Relaxed structures from a DFT study of Sn on Ga's site at the threading edge (a-type) dislocation in GaN (P63mc)

They can include metastable forms and reference structures, such as a clean host or a free molecule. Learned potentials proposed many of the starting structures, and made any amorphous part.

The defect in the dipole's cell (Ga339N340Sn, charge +1), relaxed in r2SCAN:
680
Lattice="27.1075 0 -0.0001 1.6682 27.6389 -0.0003 0 0 10.3674" pbc="T T T"
Ga 19.46 0.205 0
Ga 16.085 0.318 0.001
Ga 12.687 0.509 0.001
Ga 9.291 0.682 0
Ga 19.63 11.167 -0.001
Ga 16.592 11.312 -0.001
Ga 21.172 13.893 -0.001
Ga 18.154 14.041 0.002
Ga 19.702 16.717 0.01
Ga 16.765 17.042 0.005
Ga 13.769 17.25 0.003
Ga 10.718 17.385 -0.001
Ga 18.471 19.78 0.02
Ga 15.447 19.979 0.009
Ga 12.346 20.112 0.003
Ga 9.2 20.177 -0.001
Ga 20.882 22.41 0.014
Ga 17.49 22.608 0.009
Ga 14.16 22.785 0.003
Ga 10.876 22.888 0
Ga 22.819 25.101 0.005
Ga 19.375 25.187 0.007
Ga 15.966 25.38 0.005
Ga 9.262 25.624 0
Ga 12.595 25.551 0.002
Ga 21.262 19.249 0.125
N 18.028 8.44 1.946
N 21.16 8.38 1.945
N 24.299 8.416 1.943
N 27.409 8.548 1.941
N 14.938 8.587 1.945
N 3.329 8.773 1.933
N 11.924 8.8 1.934
N 6.148 9.178 1.885
N 9.109 9.193 1.884
N 19.636 11.185 1.939
N 22.703 11.162 1.936
N 16.605 11.338 1.941
N 25.754 11.275 1.935
N 1.642 11.506 1.934
N 13.614 11.553 1.938
N 4.575 11.812 1.919
N 10.682 11.834 1.92
N 7.628 11.942 1.914
N 21.173 13.918 1.929
N 24.201 13.982 1.926
N 18.176 14.081 1.939
N 27.173 14.242 1.932
N 15.199 14.315 1.941
N 3.039 14.504 1.93
N 12.221 14.539 1.935
N 6.085 14.654 1.928
N 9.172 14.664 1.93
N 22.676 16.634 1.904
N 19.735 16.798 1.935
N 25.605 16.963 1.93
N 16.785 17.072 1.946
N 1.479 17.221 1.934
N 13.783 17.271 1.944
N 4.531 17.376 1.936
N 7.628 17.433 1.938
N 10.726 17.398 1.94
N 23.981 19.623 1.891
N 26.924 19.924 1.933
N 2.9 20.077 1.939
N 12.346 20.117 1.949
N 6.042 20.163 1.943
N 9.201 20.177 1.946
N 24.689 22.471 1.946
N 19.459 0.174 1.967
N 22.812 0.189 1.964
N 16.092 0.283 1.968
N 26.208 0.323 1.962
N 2.514 0.503 1.963
N 12.694 0.474 1.967
N 5.921 0.666 1.969
N 9.293 0.657 1.971
N 17.824 2.928 1.961
N 21.139 2.887 1.959
N 24.465 2.934 1.959
N 0.73 3.065 1.96
N 14.478 3.055 1.963
N 4.149 3.257 1.965
N 11.075 3.255 1.967
N 7.614 3.448 1.98
N 19.52 5.629 1.954
N 22.778 5.624 1.953
N 16.256 5.712 1.957
N 26.057 5.699 1.954
N 2.275 5.855 1.958
N 12.951 5.871 1.961
N 5.691 6.129 1.97
N 9.544 6.144 1.971
N 21.319 19.568 1.958
N 18.472 19.811 1.952
N 15.446 19.992 1.951
N 20.963 22.385 1.972
N 17.501 22.582 1.974
N 28.1 22.678 1.954
N 4.319 22.824 1.953
N 14.161 22.767 1.963
N 7.604 22.892 1.955
N 10.876 22.873 1.958
N 19.387 25.147 1.977
N 22.803 25.068 1.977
N 26.242 25.22 1.963
N 15.975 25.346 1.969
N 2.55 25.408 1.959
N 12.6 25.526 1.966
N 5.925 25.556 1.961
N 9.263 25.601 1.963
Sn 22.855 21.337 2.483
Ga 19.473 2.031 2.591
Ga 22.81 2.043 2.589
Ga 16.124 2.135 2.592
Ga 26.179 2.165 2.59
Ga 2.476 2.344 2.592
Ga 12.736 2.322 2.594
Ga 5.908 2.526 2.596
Ga 9.315 2.52 2.597
Ga 21.147 4.731 2.589
Ga 17.868 4.773 2.589
Ga 24.434 4.776 2.588
Ga 0.649 4.902 2.588
Ga 14.564 4.898 2.589
Ga 4.041 5.094 2.594
Ga 11.186 5.098 2.594
Ga 7.612 5.316 2.632
Ga 19.575 7.469 2.591
Ga 22.741 7.463 2.589
Ga 25.9 7.536 2.589
Ga 16.431 7.552 2.591
Ga 1.908 7.678 2.59
Ga 13.337 7.698 2.591
Ga 4.926 7.893 2.59
Ga 10.332 7.908 2.59
Ga 21.164 10.21 2.591
Ga 24.262 10.247 2.589
Ga 18.076 10.273 2.592
Ga 15.037 10.429 2.59
Ga 27.325 10.384 2.588
Ga 3.215 10.613 2.584
Ga 12.047 10.642 2.585
Ga 6.131 10.97 2.583
Ga 9.131 10.982 2.583
Ga 19.633 13.002 2.592
Ga 22.706 12.978 2.588
Ga 25.76 13.098 2.586
Ga 16.616 13.173 2.591
Ga 1.635 13.346 2.583
Ga 13.635 13.396 2.587
Ga 4.601 13.623 2.585
Ga 10.664 13.645 2.587
Ga 7.631 13.74 2.585
Ga 21.166 15.709 2.593
Ga 24.232 15.782 2.583
Ga 18.173 15.904 2.591
Ga 27.179 16.077 2.582
Ga 15.214 16.156 2.592
Ga 3.05 16.33 2.585
Ga 12.217 16.365 2.59
Ga 6.094 16.471 2.586
Ga 9.168 16.482 2.588
Ga 22.685 18.388 2.569
Ga 19.796 18.609 2.6
Ga 25.547 18.789 2.589
Ga 16.883 18.91 2.601
Ga 1.411 19.054 2.585
Ga 13.853 19.105 2.594
Ga 4.495 19.203 2.586
Ga 10.755 19.226 2.59
Ga 7.624 19.26 2.587
Ga 19.086 21.564 2.61
Ga 26.494 21.713 2.579
Ga 15.754 21.805 2.594
Ga 2.706 21.897 2.582
Ga 12.481 21.945 2.59
Ga 5.981 21.992 2.585
Ga 9.232 22.008 2.588
Ga 21.068 24.251 2.6
Ga 24.573 24.313 2.585
Ga 17.622 24.421 2.598
Ga 28.002 24.506 2.586
Ga 14.24 24.604 2.594
Ga 4.272 24.658 2.587
Ga 7.602 24.729 2.589
Ga 10.911 24.711 2.591
Ga 22.806 26.946 2.59
Ga 19.42 27.012 2.594
Ga 26.209 27.068 2.589
Ga 2.514 27.245 2.59
Ga 16.018 27.193 2.594
Ga 5.915 27.401 2.59
Ga 12.626 27.374 2.593
Ga 9.272 27.45 2.592
Ga 7.633 8.458 2.714
N 21.148 4.745 4.546
N 17.872 4.785 4.548
N 24.432 4.794 4.545
N 0.643 4.925 4.547
N 14.572 4.913 4.55
N 16.441 7.546 4.536
N 19.578 7.47 4.537
N 22.739 7.466 4.536
N 25.892 7.536 4.533
N 1.889 7.67 4.528
N 13.359 7.682 4.531
N 4.892 7.867 4.519
N 10.369 7.878 4.519
N 7.635 8.16 4.506
N 21.163 10.205 4.532
N 24.265 10.24 4.53
N 18.071 10.262 4.533
N 15.03 10.407 4.532
N 27.331 10.37 4.528
N 3.224 10.595 4.524
N 12.039 10.621 4.526
N 6.147 10.927 4.501
N 9.117 10.939 4.501
N 19.625 12.99 4.528
N 22.71 12.97 4.524
N 16.597 13.147 4.53
N 25.772 13.086 4.523
N 1.649 13.328 4.525
N 13.62 13.374 4.531
N 4.617 13.601 4.518
N 10.65 13.622 4.52
N 7.632 13.72 4.514
N 21.166 15.7 4.519
N 24.237 15.776 4.511
N 18.144 15.864 4.525
N 15.203 16.135 4.536
N 27.18 16.066 4.524
N 3.057 16.314 4.526
N 12.208 16.348 4.532
N 6.097 16.459 4.526
N 9.164 16.469 4.527
N 22.672 18.406 4.479
N 19.735 18.527 4.507
N 25.498 18.794 4.523
N 16.889 18.893 4.543
N 1.392 19.042 4.531
N 13.857 19.093 4.542
N 4.488 19.198 4.534
N 10.756 19.22 4.539
N 7.623 19.257 4.536
N 26.468 21.733 4.549
N 2.694 21.909 4.545
N 5.977 22.003 4.545
N 9.235 22.017 4.547
N 19.474 2.047 4.555
N 22.81 2.064 4.552
N 16.126 2.153 4.556
N 26.179 2.196 4.551
N 12.737 2.349 4.559
N 2.477 2.377 4.556
N 5.911 2.55 4.566
N 9.313 2.541 4.567
N 4.036 5.121 4.556
N 11.192 5.12 4.558
N 7.615 5.326 4.591
N 23.022 21.422 4.601
N 19.157 21.567 4.584
N 15.781 21.811 4.563
N 12.492 21.952 4.552
N 21.087 24.205 4.576
N 24.567 24.333 4.556
N 17.633 24.435 4.566
N 27.998 24.536 4.55
N 14.246 24.623 4.559
N 4.271 24.682 4.55
N 7.603 24.749 4.552
N 10.914 24.729 4.554
N 19.425 27.019 4.563
N 22.805 26.957 4.561
N 26.209 27.098 4.554
N 16.02 27.216 4.56
N 2.515 27.279 4.553
N 5.917 27.428 4.556
N 12.625 27.398 4.56
N 9.273 27.473 4.558
Ga 19.46 0.203 5.185
Ga 22.819 0.223 5.183
Ga 16.088 0.314 5.186
Ga 26.215 0.363 5.182
Ga 2.519 0.54 5.182
Ga 12.688 0.508 5.185
Ga 5.922 0.691 5.183
Ga 9.291 0.681 5.184
Ga 21.141 2.91 5.18
Ga 17.824 2.951 5.181
Ga 24.469 2.962 5.179
Ga 0.732 3.099 5.179
Ga 14.476 3.082 5.181
Ga 4.15 3.293 5.179
Ga 11.072 3.288 5.18
Ga 7.614 3.461 5.182
Ga 19.522 5.639 5.178
Ga 22.778 5.636 5.177
Ga 16.26 5.721 5.176
Ga 26.055 5.713 5.175
Ga 2.27 5.869 5.17
Ga 12.957 5.88 5.171
Ga 5.693 6.156 5.168
Ga 9.54 6.171 5.167
Ga 18.029 8.43 5.181
Ga 21.16 8.375 5.18
Ga 24.299 8.41 5.179
Ga 27.407 8.536 5.178
Ga 14.941 8.568 5.18
Ga 3.323 8.752 5.177
Ga 11.932 8.776 5.178
Ga 6.182 9.121 5.156
Ga 9.08 9.135 5.155
Ga 22.707 11.148 5.181
Ga 19.63 11.167 5.183
Ga 16.591 11.311 5.182
Ga 25.765 11.258 5.179
Ga 1.655 11.485 5.175
Ga 13.602 11.527 5.178
Ga 4.597 11.782 5.171
Ga 10.662 11.804 5.173
Ga 7.629 11.916 5.17
Ga 21.172 13.893 5.185
Ga 18.152 14.038 5.185
Ga 24.215 13.963 5.18
Ga 27.192 14.222 5.175
Ga 15.179 14.285 5.182
Ga 3.059 14.481 5.176
Ga 12.201 14.514 5.18
Ga 6.094 14.637 5.176
Ga 9.165 14.647 5.177
Ga 22.69 16.618 5.185
Ga 19.694 16.71 5.194
Ga 25.612 16.95 5.176
Ga 16.765 17.041 5.189
Ga 1.489 17.201 5.179
Ga 13.769 17.25 5.186
Ga 4.537 17.363 5.179
Ga 7.627 17.424 5.18
Ga 10.718 17.385 5.183
Ga 23.917 19.663 5.194
Ga 18.473 19.776 5.21
Ga 26.902 19.914 5.18
Ga 15.448 19.978 5.193
Ga 2.89 20.073 5.18
Ga 12.346 20.112 5.187
Ga 6.038 20.164 5.181
Ga 9.2 20.177 5.183
Ga 24.701 22.501 5.188
Ga 17.504 22.604 5.204
Ga 28.102 22.704 5.179
Ga 4.319 22.844 5.18
Ga 14.162 22.784 5.189
Ga 7.604 22.908 5.181
Ga 10.876 22.888 5.184
Ga 22.817 25.102 5.191
Ga 19.384 25.172 5.196
Ga 26.255 25.261 5.184
Ga 2.556 25.444 5.182
Ga 15.969 25.377 5.191
Ga 5.928 25.583 5.182
Ga 9.262 25.624 5.183
Ga 12.595 25.551 5.186
Ga 21.238 19.207 5.339
Ga 20.977 22.37 5.273
N 22.813 0.191 7.149
N 26.209 0.325 7.145
N 2.514 0.504 7.146
N 17.825 2.927 7.145
N 21.139 2.887 7.143
N 24.466 2.934 7.142
N 0.73 3.066 7.143
N 14.478 3.054 7.146
N 4.149 3.257 7.149
N 19.52 5.63 7.138
N 22.778 5.625 7.137
N 16.256 5.712 7.14
N 26.057 5.7 7.138
N 2.275 5.856 7.142
N 12.951 5.87 7.144
N 18.028 8.439 7.13
N 21.16 8.38 7.129
N 24.299 8.417 7.127
N 27.409 8.55 7.125
N 14.937 8.585 7.128
N 3.329 8.774 7.117
N 11.923 8.8 7.118
N 6.148 9.178 7.069
N 9.109 9.192 7.068
N 19.636 11.185 7.123
N 22.703 11.164 7.12
N 16.602 11.334 7.125
N 25.753 11.278 7.119
N 1.641 11.508 7.117
N 13.613 11.552 7.121
N 4.574 11.812 7.102
N 10.682 11.834 7.104
N 7.627 11.942 7.098
N 21.174 13.921 7.114
N 24.199 13.99 7.111
N 18.169 14.068 7.121
N 27.171 14.247 7.116
N 15.197 14.312 7.125
N 3.038 14.505 7.114
N 12.219 14.539 7.118
N 6.085 14.654 7.112
N 9.171 14.664 7.114
N 22.676 16.665 7.099
N 19.711 16.765 7.117
N 25.6 16.974 7.111
N 16.778 17.068 7.131
N 1.477 17.222 7.118
N 13.779 17.271 7.127
N 4.529 17.376 7.12
N 7.627 17.433 7.121
N 10.724 17.398 7.124
N 21.245 19.506 7.134
N 23.949 19.703 7.114
N 18.453 19.804 7.139
N 26.919 19.928 7.115
N 15.438 19.992 7.134
N 2.896 20.077 7.123
N 12.343 20.117 7.132
N 6.04 20.163 7.127
N 9.2 20.177 7.13
N 28.104 22.68 7.137
N 4.319 22.824 7.137
N 14.165 22.766 7.148
N 7.604 22.892 7.138
N 10.877 22.873 7.142
N 26.246 25.223 7.147
N 2.551 25.409 7.143
N 12.601 25.525 7.15
N 5.925 25.556 7.144
N 9.263 25.601 7.147
N 19.461 0.174 7.151
N 16.095 0.28 7.152
N 12.695 0.473 7.151
N 5.921 0.666 7.153
N 9.294 0.657 7.154
N 11.075 3.254 7.151
N 7.614 3.448 7.164
N 5.691 6.129 7.154
N 9.544 6.143 7.155
N 21.042 22.335 7.211
N 24.692 22.469 7.15
N 17.519 22.572 7.162
N 19.397 25.138 7.162
N 22.81 25.074 7.159
N 15.979 25.342 7.154
Ga 19.474 2.031 7.774
Ga 22.81 2.044 7.773
Ga 16.126 2.133 7.775
Ga 26.179 2.166 7.773
Ga 2.476 2.344 7.776
Ga 12.737 2.321 7.777
Ga 5.909 2.526 7.78
Ga 9.315 2.52 7.78
Ga 21.147 4.732 7.772
Ga 17.868 4.773 7.773
Ga 24.434 4.777 7.772
Ga 0.649 4.902 7.772
Ga 14.564 4.897 7.773
Ga 4.041 5.095 7.777
Ga 11.186 5.097 7.777
Ga 7.612 5.316 7.816
Ga 19.576 7.469 7.774
Ga 22.741 7.464 7.773
Ga 25.9 7.536 7.773
Ga 16.431 7.551 7.775
Ga 1.907 7.679 7.773
Ga 13.337 7.696 7.775
Ga 4.925 7.893 7.774
Ga 10.331 7.907 7.774
Ga 21.164 10.211 7.774
Ga 24.262 10.248 7.773
Ga 18.076 10.273 7.776
Ga 15.035 10.426 7.774
Ga 27.324 10.386 7.771
Ga 3.215 10.614 7.767
Ga 12.046 10.642 7.769
Ga 6.131 10.97 7.766
Ga 9.13 10.982 7.766
Ga 19.633 13.003 7.775
Ga 22.706 12.98 7.772
Ga 25.757 13.103 7.769
Ga 16.611 13.166 7.775
Ga 1.633 13.348 7.766
Ga 13.633 13.395 7.771
Ga 4.6 13.623 7.769
Ga 10.663 13.645 7.771
Ga 7.631 13.74 7.769
Ga 21.169 15.718 7.771
Ga 24.224 15.797 7.765
Ga 18.158 15.887 7.777
Ga 27.173 16.084 7.765
Ga 15.208 16.154 7.775
Ga 3.048 16.331 7.769
Ga 12.215 16.365 7.774
Ga 6.093 16.471 7.77
Ga 9.166 16.482 7.772
Ga 22.656 18.453 7.755
Ga 19.764 18.574 7.781
Ga 25.52 18.808 7.756
Ga 16.873 18.909 7.783
Ga 1.403 19.055 7.768
Ga 13.848 19.105 7.778
Ga 4.492 19.204 7.769
Ga 10.753 19.226 7.774
Ga 7.623 19.26 7.771
Ga 23.062 21.386 7.775
Ga 19.154 21.549 7.763
Ga 26.491 21.72 7.757
Ga 15.767 21.803 7.772
Ga 2.706 21.898 7.765
Ga 12.484 21.944 7.773
Ga 5.981 21.992 7.769
Ga 9.233 22.008 7.771
Ga 21.09 24.211 7.769
Ga 24.572 24.31 7.766
Ga 17.632 24.412 7.777
Ga 28.003 24.508 7.769
Ga 14.243 24.602 7.776
Ga 4.272 24.658 7.771
Ga 7.602 24.729 7.773
Ga 10.912 24.711 7.775
Ga 22.806 26.944 7.774
Ga 19.425 27.004 7.773
Ga 26.209 27.069 7.772
Ga 2.515 27.245 7.773
Ga 16.021 27.19 7.777
Ga 5.915 27.401 7.774
Ga 12.626 27.374 7.777
Ga 9.272 27.45 7.776
Ga 7.632 8.458 7.897
N 19.474 2.048 9.738
N 22.81 2.064 9.736
N 16.125 2.156 9.739
N 26.179 2.196 9.735
N 12.736 2.349 9.742
N 2.477 2.377 9.739
N 5.911 2.55 9.75
N 21.148 4.745 9.73
N 17.872 4.786 9.731
N 24.432 4.794 9.729
N 0.643 4.925 9.731
N 14.571 4.914 9.733
N 4.036 5.121 9.74
N 11.192 5.12 9.742
N 16.441 7.546 9.72
N 19.578 7.47 9.721
N 22.739 7.466 9.72
N 25.892 7.536 9.717
N 1.889 7.67 9.712
N 13.359 7.683 9.715
N 4.892 7.867 9.703
N 10.369 7.878 9.703
N 7.635 8.16 9.69
N 21.163 10.205 9.716
N 24.265 10.24 9.713
N 18.071 10.262 9.717
N 15.031 10.408 9.716
N 27.332 10.369 9.711
N 3.225 10.594 9.707
N 12.039 10.621 9.71
N 6.148 10.926 9.685
N 9.117 10.939 9.684
N 19.625 12.99 9.712
N 22.71 12.97 9.708
N 16.599 13.148 9.715
N 25.774 13.084 9.706
N 1.651 13.326 9.708
N 13.621 13.374 9.714
N 4.617 13.6 9.701
N 10.65 13.622 9.704
N 7.633 13.72 9.698
N 21.164 15.699 9.7
N 24.242 15.773 9.694
N 18.148 15.869 9.713
N 15.204 16.136 9.72
N 27.186 16.061 9.707
N 3.06 16.313 9.709
N 12.208 16.348 9.716
N 6.098 16.459 9.709
N 9.164 16.469 9.711
N 22.677 18.398 9.669
N 19.746 18.538 9.708
N 25.526 18.776 9.691
N 16.89 18.894 9.728
N 1.4 19.041 9.715
N 13.857 19.093 9.726
N 4.492 19.198 9.717
N 10.757 19.22 9.722
N 7.624 19.257 9.719
N 26.485 21.73 9.731
N 15.778 21.811 9.744
N 2.699 21.909 9.729
N 5.979 22.003 9.729
N 9.235 22.017 9.731
N 12.492 21.952 9.735
N 24.57 24.339 9.738
N 17.631 24.439 9.749
N 27.999 24.536 9.735
N 14.245 24.624 9.742
N 4.272 24.682 9.734
N 7.603 24.749 9.735
N 10.913 24.729 9.738
N 19.423 27.027 9.744
N 22.804 26.957 9.746
N 26.21 27.099 9.738
N 16.019 27.219 9.743
N 2.516 27.279 9.737
N 5.917 27.429 9.74
N 12.625 27.398 9.744
N 9.273 27.473 9.742
N 9.313 2.542 9.751
N 7.615 5.326 9.775
N 23.104 21.396 9.768
N 19.143 21.571 9.754
N 21.078 24.229 9.751
Ga 6.182 9.121 10.34
Ga 9.08 9.135 10.339
Ga 23.952 19.647 10.323
Ga 24.715 22.495 10.339
Ga 22.819 0.223 10.365
Ga 26.216 0.363 10.365
Ga 2.519 0.541 10.366
Ga 5.922 0.691 10.366
Ga 21.141 2.91 10.364
Ga 17.824 2.952 10.364
Ga 24.469 2.962 10.362
Ga 0.732 3.099 10.362
Ga 14.475 3.084 10.364
Ga 4.15 3.293 10.363
Ga 11.072 3.289 10.364
Ga 7.614 3.461 10.365
Ga 19.522 5.639 10.362
Ga 22.778 5.636 10.361
Ga 16.26 5.721 10.36
Ga 26.055 5.713 10.358
Ga 2.27 5.869 10.354
Ga 12.956 5.88 10.355
Ga 5.693 6.156 10.351
Ga 9.54 6.172 10.351
Ga 18.029 8.43 10.364
Ga 21.16 8.375 10.364
Ga 24.299 8.41 10.362
Ga 27.407 8.536 10.362
Ga 14.941 8.569 10.364
Ga 3.323 8.752 10.36
Ga 11.932 8.776 10.361
Ga 22.707 11.147 10.365
Ga 25.766 11.257 10.362
Ga 1.656 11.484 10.358
Ga 13.602 11.527 10.362
Ga 4.598 11.782 10.354
Ga 10.662 11.804 10.356
Ga 7.629 11.916 10.353
Ga 24.217 13.961 10.362
Ga 27.194 14.219 10.358
Ga 15.179 14.286 10.365
Ga 3.06 14.48 10.359
Ga 12.202 14.514 10.364
Ga 6.095 14.637 10.359
Ga 9.165 14.647 10.361
Ga 22.691 16.612 10.355
Ga 25.619 16.944 10.358
Ga 1.492 17.2 10.361
Ga 4.538 17.363 10.363
Ga 7.628 17.424 10.364
Ga 26.911 19.911 10.361
Ga 2.895 20.073 10.363
Ga 6.04 20.164 10.364
Ga 28.107 22.703 10.361
Ga 4.321 22.844 10.363
Ga 7.605 22.908 10.365
Ga 26.254 25.261 10.365
Ga 2.556 25.444 10.365
Ga 5.928 25.583 10.365
